HSE06 hybrid DFT predicts that PdTl₂Cl₄ (space group P4/mmm) has a calculated smallest direct gap of 2.70 eV.
GGA-PBE gives MoPO₄ (space group Amm2) a maximum local magnetic moment of 1.00 μ_B, a magnetisation μ0M of 0.00 T and an E(lowest non-FM order) − E(FM) of -237 meV per magnetic atom.
r2SCAN meta-GGA predicts that MnFePt2Sb2 (space group P-4m2) has a volume of 19.8 Å³ per atom.
r2SCAN meta-GGA gives Sr3Fe2O5Cl2 (space group I4/mmm) a magnetic moment of 0.00 μB/atom.